DFT results

Formula & Space group & Theory & Result \\
\hline
Sr3Fe2O5 & Immm & UppASD on a fit to orders in HSE06 & Néel temperature that the spin dynamics takes 309 K; width of the highest magnons' line at 300 K 2.5 THz \\
(10$\bar{1}$1)-oriented Y$_{2}$Co$_{7}$B$_{3}$ surface & P6/mmm, no. 191 & r2SCAN meta-GGA & surface energy 2.4 J/m2 \\
Suzuki phase Li$_{6}$MgBr$_{8}$ & - & HSE06 hybrid DFT & calculated band gap 6.0 eV \\
TaVC & P3m1 & r2SCAN meta-GGA & density 10.92 g/cm³; energy above competing phases 58 meV/atom; cohesive energy 7.32 eV/atom; states at Fermi level 0.30 per eV per atom \\